Compound  Symmetry  Case  Method  Remark  Result
AlAs2AuLi2  R3m  -  GGA-PBEsol  -  density of states N(E) averaged over approximately E$_{F}$ ± 0.4 eV 0.127 states/eV per atom
ZrMoS3Te  P3m1  -  GGA-PBE  doubtful  density of states N(E) averaged over approximately E$_{F}$ ± 0.4 eV 0.463 states/eV per atom
PtFe  C2/m  neutral Fe vacancy, 32-atom cell  GGA-PBE  -  density of states N(E) averaged over approximately E$_{F}$ ± 0.4 eV 0.961 states/eV per atom; spin polarization ratio near the Fermi energy -56.81 %; M$_{tot}$ per cell 48.32 Bohr magnetons; maximum local spin moment 2.981 Bohr magnetons
CaIn$_{2}$Si$_{2}$  P4mm  Pb substitutional on In (site 1 of 2), 25% Pb  GGA-PBEsol  -  density of states N(E) averaged over approximately E$_{F}$ ± 0.4 eV 0.218 states/eV per atom
NbWMo2S8  Cm  -  PBE+D3(BJ)  doubtful  density of states N(E) averaged over approximately E$_{F}$ ± 0.4 eV 0.239 states/eV per atom
TaNbN  P31m  C substitutional on N (site 1 of 2), 1 in 9  r²SCAN  -  density of states N(E) averaged over approximately E$_{F}$ ± 0.4 eV 0.341 states/eV per atom
Li6CuAl  P-6m2  -  vdW-DF-C09  -  density of states N(E) averaged over approximately E$_{F}$ ± 0.4 eV 0.372 states/eV per atom; polycrystalline shear modulus in the Voigt-Reuss-Hill approximation 9.94 GPa; polycrystalline Young's modulus (Hill) 26.62 GPa; single-crystal elastic constant C11 41.97 GPa; single-crystal elastic constant C12 28.97 GPa; single-crystal elastic constant C13 8.59 GPa
TaWMoN$_{3}$  P3m1  neutral N vacancy (next to 3 Ta and 3 W), 24-atom cell  GGA-PBEsol  -  density of states N(E) averaged over approximately E$_{F}$ ± 0.4 eV 0.438 states/eV per atom